Computed values

Q: What does r²SCAN+rVV10 give for a top Cu atom (originally bonded to 3 Cl) carrying 1 TMEDA (TMEDA = tetramethylethylenediamine) on CuCl(110) facet (surface area of 1.60 nm² per cell) (remark: the whole slab distorted, so it may not be the real surface)?
A: The Bader charge of the Cu atom is 0.61 e, the total Bader charge of the ligands is 0.16 e, the outward displacement of the Cu atom is 1.56 Å, the length of the Cu atom's shortest bond to the surface is 2.31 Å and the number of the Cu atom's remaining bonds to the surface is 2.